Simulation summary

compound  case  theory  remark  exit angle of the reflected Ar (from the normal) [degrees]  scattering angle of the reflected Ar (from its incident direction) [degrees]
amorphous SiO2 with 4.1 Si-CH3 per nm²  one impact of a neutral 15 eV Ar atom, incident along the normal, aimed at a point 0.1 Å from the highest Si atom, on a line that passes 1.28 Å from H 1.7 Å above the top and 1.40 Å from C 0.8 Å above the top, slab at 0 K  r2SCAN molecular dynamics  not checked against measurements; one trajectory, not a mean; a learned potential made the glass  35  145
amorphous Al$_2$O$_3$ (bare surface)  one impact of a neutral 35 eV Ar atom, at normal incidence, aiming point 0.1 Å from the highest-lying atom (O), impact line 0.10 Å from top O and 1.49 Å from Al 0.5 Å deeper than the top, slab temperature 0 K  r2SCAN molecular dynamics  not checked against measurements; one trajectory, not a mean; a learned potential made the glass  30  150